CrSCl (P2/c) | r²SCAN+rVV10 | maximum local moment m<sub>max</sub> 2.63 μ_B | magnetization 0.00 T | FM stabilisation energy against the most favourable competing order -70 meV per magnetic atom
Na8Pd9Pb3 (R-3m) | DFT-PBE | V/N 21.4 Å3/atom
zirconium platinum silicide (Zr<sub>4</sub>PtSi<sub>2</sub>) (Cmmm) | DFT-r2SCAN | formation energy per atom -0.77 eV per atom
lithium aluminum boride (LiAlB<sub>4</sub>) (P6/mmm) | DFT-r2SCAN | bulk modulus K 137 GPa